Ti3ZrC2S2 [P3m1, trigonal], point defect V_Ti^× (site 3 of 3), 32-atom cell by MGGAC -> D(E) averaged from about 0.4 eV below to about 0.4 eV above EF 0.319 states/eV per atom
InLaSr [P6_3/mmc, hexagonal] by DFT (PBEsol) -> formation enthalpy -0.4 eV atom⁻¹
KCsS [P4/nmm, tetragonal], (100) slab, 10.1 Å film by r²SCAN+D3(BJ) -> surface energy γ 0.3 J/m2
PtRu5 [P-6m2, hexagonal], (11-20) slab, 4.1 Å film by r2SCAN meta-GGA -> surface energy γ 3.1 J/m2
alpha-UO3 [P-3m1], (10-10) surface, 13.0 Å film by r2SCAN meta-GGA -> E_vac − E_CBM 5.7 eV
ZrCo2Zn [P4/mmm], neutral Co vacancy, 32-atom cell by OFR2 -> D(E) averaged from about 0.4 eV below to about 0.4 eV above EF 0.457 states/eV per atom
WSi3C4 [Cm, monoclinic], (010) slab, 7.7 Å film by HSE06 hybrid DFT -> calculated E_gap 0.0 eV
MoSc3N4 [P2/c, monoclinic], (010) slab, 12.4 Å film by r²SCAN+SOC -> valence band maximum below the vacuum level 2.0 eV
Sn2O3 [C2/m, monoclinic], point defect V_Sn^× (3-fold site), 30-atom cell, O-rich by rVV10 -> defect formation energy 0.0 eV
Ag5NiIr [Cm, monoclinic] by r2SCAN meta-GGA -> volume 16 A^3/atom
GaInCo2Ir2Hf2 [P-4m2, tetragonal], point defect Pb_In, 1 in 4 by PBEsol+DMFT -> largest paramagnetic-state d-shell local moment at long times 0.859 Bohr magnetons, largest instantaneous d-shell magnetic moment 1.565 Bohr magnetons
BrCl [Cmcm, orthorhombic], point defect H_i^×, 32-atom cell, Br-rich by r²SCAN+D3(BJ) -> defect formation energy 0.8 eV
InCu2Ni [P4/mmm, tetragonal] by HSE06 hybrid DFT -> D(E) averaged from about 0.4 eV below to about 0.4 eV above EF 0.349 states/eV per atom
Ti4Ir7Ge6 [Im-3m], neutral Ge-on-Ir antisite (6-fold site), 34-atom cell, from the pure elements by r²SCAN+D3(BJ) -> defect formation energy 5.2 eV
FeMnSc2CGe2 [Cm, monoclinic], (010) slab, 3.7 Å film by DFT-LDA -> WF 4.2 eV
ZnRh2LaSi [P4/nmm, tetragonal], point defect H_i^×, 30-atom cell by r2SCAN meta-GGA -> largest atomic shift in the host crystal 0.157 Å